Computed values

rev-vdW-DF2 gives the dissociation of Zn(acac)* into Zn* and acac* on Ni(111) (acac: acetylacetonate) a Zn-O distance in the transition state (breaking bond) of 2.07 Å, a magnitude of the transition state's imaginary frequency (rigid slab) of 91 cm-1, a net Bader charge on the adsorbate in the transition state of -0.55 e and a zero-point correction to the forward barrier of -0.08 eV.

rev-vdW-DF2 predicts that the dissociation of Zn(acac)* into Zn* and acac* on Co(0001) (acac: acetylacetonate) (remark: the saddle is mainly another motion than the bond's breaking) has a Zn-O distance in the transition state (breaking bond) of 2.03 Å, a magnitude of the transition state's imaginary frequency (rigid slab) of 103 cm-1, a net Bader charge on the adsorbate in the transition state of -0.72 e and a zero-point correction to the forward barrier of -0.08 eV.

rev-vdW-DF2 gives the elementary step Zn(C2H5)(hfac)* → hfac* + Zn(C2H5)* over Cu(111) (hfac: hexafluoroacetylacetonate) a Zn-O distance in the transition state (breaking bond) of 2.17 Å, a magnitude of the transition state's imaginary frequency (rigid slab) of 22 cm-1, a net Bader charge on the adsorbate in the transition state of -0.44 e and a zero-point correction to the forward barrier of -0.01 eV.

rev-vdW-DF2 predicts that Zn(C2H5)(acac)* → Zn(C2H5)* + acac* on Rh(111) (acac: acetylacetonate) has a Zn-O distance in the transition state (breaking bond) of 2.69 Å, a magnitude of the transition state's imaginary frequency (rigid slab) of 18 cm-1, a net Bader charge on the adsorbate in the transition state of -0.41 e and a zero-point correction to the forward barrier of 0.01 eV.